DFT results

According to r²SCAN+rVV10, the 155Gd Mössbauer spectrum of hexagonal GdLaH₂I₄ (P6̄m2, #187) has an isomer shift δ at the Gd site referred to a source embedded in SmPd₃ of 0.65 mm/s, a quadrupole coupling eQV_zz at the Gd site of 2.62 mm/s, an electric field gradient Vzz at Gd of 5.94 ×10²¹ V/m² and an asymmetry parameter of the electric field gradient at Gd of 0.00.

According to DFT-r2SCAN, the 155Gd Mössbauer spectrum of orthorhombic GaCu₂GdSr₂O₇ (Ima2, #46) has an isomer shift δ at the Gd site referred to a source embedded in SmPd₃ of 0.56 mm/s, a quadrupole coupling eQV_zz at the Gd site of -2.91 mm/s, an electric field gradient Vzz at Gd of -6.60 ×10²¹ V/m² and an asymmetry parameter of the electric field gradient at Gd of 0.18.

According to DFT-r2SCAN, the 155Gd Mössbauer spectrum of cubic SnPtGdLi (F4̄3m, #216) has an isomer shift δ at the Gd site referred to a source embedded in SmPd₃ of 0.35 mm/s, a quadrupole coupling eQV_zz at the Gd site of -0.04 mm/s, an electric field gradient Vzz at Gd of -0.083 ×10²¹ V/m² and an asymmetry parameter of the electric field gradient at Gd of 0.00.

At the DFT-r2SCAN level, the 155Gd Mössbauer spectrum of monoclinic Gd₂Ba₂Si₄O₁₃ (C2/c, #15) shows an isomer shift δ at the Gd site referred to a source embedded in SmPd₃ of 0.53 mm/s, a quadrupole coupling eQV_zz at the Gd site of 4.00 mm/s, an electric field gradient Vzz at Gd of 9.08 ×10²¹ V/m² and an asymmetry parameter of the electric field gradient at Gd of 0.80.

At the r²SCAN+rVV10 level, the 155Gd Mössbauer spectrum of monoclinic GdTl₃I₆ (C2, #5) shows an isomer shift δ at the Gd site referred to a source embedded in SmPd₃ of 0.54 mm/s, a quadrupole coupling eQV_zz at the Gd site of 0.38 mm/s, an electric field gradient Vzz at Gd of 0.87 ×10²¹ V/m² and an asymmetry parameter of the electric field gradient at Gd of 0.43.

At the DFT-r2SCAN level, the 155Gd Mössbauer spectrum of rhombohedral ScGdO₂ (R3̄m, #166) shows an isomer shift δ at the Gd site referred to a source embedded in SmPd₃ of 0.53 mm/s, a quadrupole coupling eQV_zz at the Gd site of 9.09 mm/s, an electric field gradient Vzz at Gd of 20.7 ×10²¹ V/m² and an asymmetry parameter of the electric field gradient at Gd of 0.00.

At the DFT-r2SCAN level, the 155Gd Mössbauer spectrum of monoclinic Y₃GdS₆ (P2₁/m, #11) shows an isomer shift δ at the Gd site referred to a source embedded in SmPd₃ of 0.61 mm/s, a quadrupole coupling eQV_zz at the Gd site of -1.64 mm/s, an electric field gradient Vzz at Gd of -3.73 ×10²¹ V/m² and an asymmetry parameter of the electric field gradient at Gd of 0.88.

At the r²SCAN+rVV10 level, the 155Gd Mössbauer spectrum of tetragonal GdTlSe₄ (P4/nbm, #125) shows an isomer shift δ at the Gd site referred to a source embedded in SmPd₃ of 0.58 mm/s, a quadrupole coupling eQV_zz at the Gd site of 1.39 mm/s, an electric field gradient Vzz at Gd of 3.16 ×10²¹ V/m² and an asymmetry parameter of the electric field gradient at Gd of 0.00.